1. H_i near the interfaces of HfO2 with a SiO2 interlayer on Si(110), 1.7 Å into the amorphous SiO2 from interface 4, the lower (110) face of Si against SiO2, bonded to 1 O at charge +1, bonded to 2 Hf at charge -1: DFT (r2SCAN) (remark: one site in one model; shallow levels aren't counted; its depth differs with its charge) equilibrium trap charge state with EF at Ev of Si 1 e, stable charge q with the Fermi energy at the bottom of the Si conduction band -1 e